First-principles data

Ca2 O12 Zr5 in P1
functional: GGA-PBE
magnetization M: 0.0 Bohr magnetons per atom